formula, symmetry, system, theory, remark, result, measured
Cu3FeSe4, P-43m, "neutral vacant Se site (VSe), 32-atom cell, from the pure elements", MACE-MPA-0 (machine-learned potential), -, formation energy 1.62 eV, -
MgZrGa6, P4/mmm, "Cd substituting for Ga (site 2 of 2), 1 in 24", WC, -, density of states within about 0.4 eV of the Fermi level 0.374 states/eV per atom, -
ScCuSe2, C2/m, -, HSE06, -, lattice constant a 14.46 Å; lattice constant b 3.905 Å; lattice constant c 6.729 Å; density 5.253 g/cm³; mean distance to the nearest neighbour 2.502 Å; β of the conventional cell 117.5 °, "ScCuSe2 (trigonal, P-3): density 5.39 g/cm³ (X-ray)"
Zr3SiO, Cmcm, "Pb at the Zr position (PbZr) (site 2 of 2), 8.33% Pb", r²SCAN, -, lattice constant a 3.600 Å; lattice constant b 11.05 Å; lattice constant c 8.485 Å; mean distance from the doped site to its 2 nearest neighbours 2.780 Å; change in volume per atom 2.359 %, -
Co3Pt4Ni2, C2/m, -, HISS, -, net magnetic moment 1.08 μB/atom, -
Ba3Zr2TaO9, P-3m1, "neutral O vacancy (next to 2 Zr), 30-atom cell", SCAN+rVV10, -, density of states within about 0.4 eV of the Fermi level 0.239 states/eV per atom, -
(110)-oriented K2NaIrH6 surface, Fm-3m, 8.5 Å film, HISS, -, electron affinity 1.97 eV, -
Ag3Cu, P4/mmm, -, SevenNet-l3i5 (machine-learned potential), -, formation energy 0.05 eV/atom, -
(110)-oriented ScAu2Si surface, Cmcm, 11.1 Å film, HISS, -, density of states within about 0.2 eV of the Fermi level 0.335 states/eV per atom, -
tetragonal yttrium disilicide, -, "In at the Y position (InY), 1 in 10", r²SCAN, -, lattice constant a 4.019 Å; lattice constant c 14.37 Å; mean distance from the doped site to its 12 nearest neighbours 3.098 Å; change in volume per atom 0.812 %, -
(100)-oriented YInSe3 surface, P21/m, 13.9 Å film, PBEsol, -, surface energy 0.21 J/m2, -
In5Ga2As7, R3m, "neutral As vacancy (site 3 of 7), 42-atom cell", TM, "doubtful: the moment doesn't fit the electron count, so bands are partly filled on this k-mesh", net spin moment of the cell 0.555 μB; largest spin moment on one atom 0.063 μB, -
Ta4NbWP6, Imm2, "neutral vacant P site (VP) (next to 1 Nb and 5 Ta), 36-atom cell, from the pure elements", r²SCAN, -, formation energy 4.60 eV, -
Pt5Ni3, P4/mmm, -, PET-OMat-S (machine-learned potential), -, bulk modulus 220 GPa, -
MoIr2Co, Amm2, "neutral vacant Ir site (VIr) (site 2 of 3), 32-atom cell, from the pure elements", PBEsol, -, formation energy 2.90 eV, -
Cs2LiCdF6, Fm-3m, -, PBEsol, -, formation energy -2.35 eV/atom, -